Computed values

With LDA, we obtain for Ce-doped polar orthorhombic Hf0.5Zr0.5O2 (Pca2₁) with Ce on 6.25% of cation sites ((001) thin film, in-plane biaxial strain 0%, one Hf15Zr15Ce2O64 quasirandom supercell, homogeneous ferroelectric switching with the path passing through the tetragonal polymorph) (remark: not checked against measurements) a ferroelectric switching energy barrier of 46.3 meV per formula unit, a relative energy of the reversed state (initial state = 0, dopants not redistributed) of 2.7 meV per formula unit and a c-axis spontaneous polarization, half the polarization change on switching of 53.5 μC/cm2.

Calculations on wurtzite Al0.75Sc0.25N with B on 8.33% of the cation sites ((0001) film at +2% biaxial strain, one quasi-random Al32Sc12B4N48 cell, lowest unconstrained path found for polarization reversal in 48 formula units) with HSE06 on r2SCAN+rVV10 geometries (remark: not checked against measurements) yield a ferroelectric switching energy barrier of 54.3 meV per formula unit.